Simulation summary

| crystal | space group | functional | result |
|---|---|---|---|
| SrAtF | No. 129 | r2SCAN+rVV10 | electron density-of-states effective mass 0.25 m0; 300 K effective density of conduction-band states NC 3.2e+18 per cm³; spacing of the two lowest CBs 0.38 eV; mh* 0.94 m0; hole DOS mass mdh 8.3 m0; 300 K effective density of valence-band states NV 6e+20 per cm³ |
| LiCaSi₂ | No. 62 | DFT-r2SCAN | imaginary dielectric function ε2 (interband only) at 3 eV 12; imaginary dielectric function ε2 (interband only) at 5 eV 8.5 |
| CaThRh₄ | No. 216 | DFT-r2SCAN | L* 81; a* coordinate in CIELAB color space 7; CIELAB b* 5; chroma (C*ab) 9 |
| CaCu6Sn2 | P4/mmm | DFT-r2SCAN | unscreened Drude plasma energy 5.61 eV; minimum unscreened plasma energy over polarizations 5.25 eV; lowest bulk plasmon energy 13.07 eV; plasmonic figure of merit −ε′/ε″ at 633 nm 0.55; solar absorptance of an opaque sample 34 %; fraction of daylight transmitted by a 10-nm-thick film 29 % |
| Tl3TmBi2Te6 | C2/m | r2SCAN+rVV10 | electron effective mass me* at 11° to [101̄] 0.12 m0; me* along b 0.56 m0; electron effective mass me* at 16° to [101] 0.68 m0 |
| SrEuAl₃O₇ | No. 35 | DFT-r2SCAN | formation energy relative to the convex hull 15 meV/atom; cohesive energy per atom 6.18 eV atom⁻¹; density ρ 4.54 g/cm^3 |
| Y₄Sb₂TeSe | No. 10 | r2SCAN+rVV10 | unscreened Drude plasma energy 4.27 eV; minimum unscreened plasma energy over polarizations 4.12 eV; lowest bulk plasmon energy 1.37 eV; spectral width of the transmission window above the plasmon 0.00 eV; solar absorptance of an opaque sample 58 %; fraction of daylight transmitted by a 10-nm-thick film 53 % |
| Ba₂SeS | No. 141 | r2SCAN+rVV10 | linear pressure coefficient of Eg -37.9 meV/GPa; calculated band gap volume deformation potential 1.64 eV; calculated logarithmic volume derivative of the minimum direct bandgap 1.64 eV; incompressibility K 43.4 GPa |
| Cs₂TlVI₆ | No. 12 | r2SCAN+U+rVV10 shifted to the HSE06 gap | calculated absorption onset energy minus bandgap 0.01 eV; photon energy at which the direct absorption coefficient reaches 10 μm⁻¹ 2.87 eV; absorption coefficient at 589 nm from direct transitions 0.84 per μm; ideal PCE at 0.5 μm absorber thickness (direct transitions only) 23.4 % |
| C11H11NO3 | P-1 | r2SCAN+rVV10 | electron effective mass me* at 6° to [101̄] 1.6 m0; me* at 26° from the (100) plane normal 4.8 m0; me* at 3° from the (010) plane normal 13 m0 |
| Hf2CrIr | Fm-3m | DFT-r2SCAN | 5d-projected local density of states at the Fermi level per eV per hafnium atom 0.42; 3d-projected local density of states at the Fermi level per eV per chromium atom 1.90; 5d-projected local density of states at the Fermi level per eV per iridium atom 0.21 |
| Cs₂KUS₄ | No. 10 | r2SCAN+rVV10 | max. atomic-sphere spin moment ms 1.18 Bohr magnetons |